DFT results

- RhPdYMg [F4̄3m], in the unit cell of MgYPdAu: WC mean carrier speed at the Fermi energy 4.692 10⁵ m/s
- Tl2Pb2S3 [C2/m], +2% biaxial strain in the (001) plane, other dimensions held: HSE06 calculated Eg 0.90 eV
- Ni₃PtS₆ [R3]: PBEsol formation enthalpy -0.39 eV atom⁻¹
- InRh₂Fe [R3̄m], +1% isotropic strain within the (0001) plane: SevenNet-0 (machine-learned potential) (remark: not the ground state) Γ-point frequency of the computational cell's topmost phonon branch 182.8 cm⁻¹, strain energy per atom 1.923 meV atom⁻¹, average in-plane normal stress (+ tensile, − compressive) 2.052 GPa
- Rh₂Ru₄MoTa [P4/mmm]: PBEsol minimum optical phonon frequency ω_min at the Γ point (imaginary modes negative) 125.2 cm⁻¹, basal-plane resistivity due to electron-phonon scattering at room temperature 14.50 micro-ohm cm, e-ph resistivity at room temperature (I ∥ c) 13.65 micro-ohm cm, e-ph coupling constant 0.552, electronic MFP λe (T = 300 K) 6.541 nm
- Sn₅GeAs₆ [Cm]: r2SCAN+D3(BJ) (remark: without LO-TO splitting) ω_max(Γ) 262 cm⁻¹
- CrSiTe3 [R-3]: rVV10 cell volume per atom 28.4 Å³/atom
- AlIn3N4 [P-43m], on the lattice of ScIn3N4: PBEsol minimum optical phonon frequency ω_min at the Γ point (imaginary modes negative) 119.6 cm⁻¹